Calculated properties

* CaCu2O4 (I41/a): r2SCAN+U density 5.02 g/cm³, energy above competing phases -44 meV/atom
* R-3m LaCuO2(01-12) on I4mm BaSrTi2O6(110) [perovskite (100)]: r2SCAN+rVV10 work of separation 1.76 J/m², shortest distance across 1.87 Å, interface dipole -1.19 eV
* Hf8Ga4N (P4/mmm), (001) surface: r²SCAN surface energy 2.0 J/m2
* a-Al2O3 with a Re3Hf overlayer: r²SCAN (remark: a learned potential made the glass) work function of the parted electrode 3.64 eV, unrelaxed work of separation 3.04 J/m²